DFT results

| Formula | Space group | Case | measured | Method | Remark | Result |
|---|---|---|---|---|---|---|
| Ta3TiMo2Pt2 | I4mm, #107 | - | - | OFR2 | doubtful: it includes the strain energy of another functional's geometry | heat of formation -0.45 eV atom⁻¹ |
| In5NP2Sb2(11-20) slab | R3m, #160 | 4.2-Å-thick slab | - | DFT-r2SCAN | - | conduction band minimum below the vacuum level 3.66 eV |
| Ni2Si | P-62m | (10-10) surface, 22.1 Å film | - | r2SCAN+rVV10 | - | N(E) within ~0.2 eV of E_F 0.417 states/eV per atom |
| Au2Cu3InSn6 | R-3 | (11-20) surface, 7.5 Å film | - | DFT-PBEsol | - | work function Φ 4.30 eV |
| Sc6PTe3Se2 | C2/m, #12 | neutral vacant tellurium site (VTe) (site 1 of 2), 36-site supercell | - | SOGGA | - | N(E) within ~0.4 eV of E_F 0.530 states/eV per atom |
| Ba3As2P | P-62m | neutral P vacancy, 36-atom cell, from the pure elements | - | DFT-r2SCAN | - | formation energy 2.28 eV |
| LiGaSe2 | P-4m2, #115 | - | LiGaSe2 (Pna21): band gap = 3.34 eV (single crystal, 298 K) | HSE12 | - | theoretical band gap 2.67 eV |
| Nb3Ni5Sb5(100) slab | C2, #5 | 9.2-Å-thick slab | - | DFT-r2SCAN | doubtful: the k-mesh, or the interpolation on it, may be too coarse | work function Φ 4.51 eV |